r2SCAN+D3(BJ)-ATM gives Al substituting for Nb in A15 Nb3Pt (space group Pm-3n) (1 in 24) a DOS near E_F (about ±0.4 eV) of 0.924 states/eV per atom.
DFT (PBEsol) gives a Cd-for-Zn substitution in Ba2ZnO2Cl2 (space group C2/m) (1/6 substitution) a substitution energy E_sub of 0.74 eV.
HSE06 hybrid DFT gives a (11-20)-oriented V3Ru3Ga2 surface (space group R3m) (8.4 Å thick film) a calculated bandgap energy of 0.00 eV.
BEEF-vdW gives hexagonal NbB2 a DOS near E_F (about ±0.4 eV) of 0.351 states/eV per atom.
r2SCAN meta-GGA gives the (10-10) surface of La4In3 (space group R-3) (8.4 Å film) an electron work function of 3.08 eV.
SevenNet-0 (machine-learned potential) predicts that K2MnReF12 (space group R-3m) has a bulk modulus K of 20 GPa.
SevenNet-0 (machine-learned potential) predicts that Cu2InAlS4 (space group Fmm2) has an average volume per atom of 20.1 Å3/atom.
r2SCAN+D3(BJ) predicts that CaMgLa4Zn6 (space group I4/mmm) has a calculated bandgap energy of 0.00 eV.
r2SCAN meta-GGA gives Co2NiAgAl4 (space group C2/m) a DOS near E_F (about ±0.4 eV) of 0.452 states/eV per atom.
r2SCAN meta-GGA predicts that a Zn-for-Ca substitution in CaCrF6 (space group R-3) (1/4 substitution) has a lattice parameter along the a axis of 5.158 angstrom, a unit-cell parameter c of 14.06 angstrom, an average bond length at the dopant site (6 nearest neighbors) of 2.057 angstrom and a volumetric strain based on volume per atom of -5.717 %.
DFT-LDA predicts that Bi substituting for Mo (site 1 of 2) in TaWMo2Se8 (space group Cm) (1 in 4) has a DOS near E_F (about ±0.4 eV) of 0.487 states/eV per atom.
r2SCAN meta-GGA predicts that InGaBP3 (space group Cm) (remark: doubtful) has a conduction-band effective mass of 0.36 mₑ.
OFR2 predicts that K2NaUCl6 (space group Fm-3m) has a conduction-band effective mass of 0.47 mₑ.
vdW-DF-C09 gives the (11-20) surface of LaYP2 (space group R-3m) (10.2 Å film) (remark: doubtful: it includes the strain energy of another functional's geometry) a surface energy γ of 1.65 J m⁻².
HSE06 hybrid DFT predicts that a Pt-for-Ni substitution (8-fold site) in Ti3Ni4 (space group R-3) (1/16 substitution) has a substitution energy E_sub of -0.99 eV.
r2SCAN meta-GGA gives the (110) surface of Ti6C3O2 (space group C2/m) (8.7 Å film) an electron work function of 3.19 eV.
HSEsol gives a thin (101)-oriented layer of LaOBr (around 14 Å in thickness) a calculated minimum direct energy gap of 4.130 eV.
r2SCAN+rVV10 gives a neutral Cu-site vacancy (next to 4 Al and 8 Pt) in Pt3Cu2Al3 (space group P4mm) (32-atom supercell, referenced to the pure elements) (remark: doubtful: it includes the strain energy of another functional's geometry) a formation energy of 0.75 eV.
r2SCAN+SOC gives a (100)-oriented Zr3Se2 surface (space group I4/mmm) (7.3 Å thick film) (remark: doubtful: it includes the strain energy of another functional's geometry) a surface energy γ of 1.64 J m⁻².
r2SCAN+rVV10 gives a neutral Si-site vacancy in melilite-type Sr2MnSi2O7 (supercell of 48 atoms) a net μ_spin per cell of 16 Bohr magnetons and a highest spin moment of any atom of 3.411 Bohr magnetons.
r2SCAN+D3(BJ) gives a (010)-oriented Pd5Se surface (space group C2/m) (4.3 Å thick film) a calculated bandgap energy of 0.00 eV.
HSE06 hybrid DFT gives a (11-20)-oriented BaTiSe3 surface (space group P3m1) (4.5 Å thick film) an electron affinity (EA) of 3.04 eV.
r2SCAN+rVV10 gives a neutral S-site vacancy in Mo2SSe2Te (space group P3m1) (24-atom supercell, referenced to the pure elements) a formation energy of 3.76 eV.
TPSS predicts that hexagonal TiB2 has a DOS near E_F (about ±0.4 eV) of 0.141 states/eV per atom.